According to rSCAN, zinc-blende cobalt mononitride has a density of states within about 0.2 eV of the Fermi level of 0.695 states/eV per atom and a mean Fermi velocity of 5.195 10⁵ m/s.

According to LDA, rhombohedral GaLuRb2Br6 (R-3, No. 148) has a volume of 32.3 Å³/atom.

According to PET-OMat-S (machine-learned potential), cubic MnZrF6 (Fm-3m) (+0.5% biaxial strain in the (001) plane) has a lowest optical phonon at the zone centre (negative if imaginary) of 33.29 cm⁻¹.

At the MACE-MPA-0+D3(BJ) (machine-learned potential) level, CdHgSeS (Cc) shows a formation energy of -0.41 eV/atom.